Calculated properties

Formula; Space group; System; Method; Result
GeSb2SeTe3; -; neutral Te-on-Se antisite in a sheet, 28-atom cell; PBEsol; "theoretical largest E_g near the Fermi energy 0.260 eV; theoretical E_gap (HOMO-LUMO) 0.260 eV"
ordered AsSbSe₁.₅Te₁.₅; -; neutral antisite arsenic on the selenium sublattice (next to 1 Sb) in a sheet, 30-atom cell, from the pure elements; PET-OMat-S (machine-learned potential); formation energy 0.91 eV
ordered Sn₀.₇₅Ge₀.₂₅S₁.₂₅Se₀.₇₅; P1; -; PBEsol; "D_calc 4.888 g/cm³; average nearest-neighbour interatomic distance 2.526 angstrom; lattice parameter along the a axis 7.229 angstrom; unit-cell edge length b 7.282 angstrom; lattice constant c 7.350 angstrom; average distance d_avg from Sn to the 6 nearest atoms 2.615 angstrom"
PbHgSeTe; P63mc; -; PBEsol+D3(BJ); mean atomic volume 33.3 Å³ per atom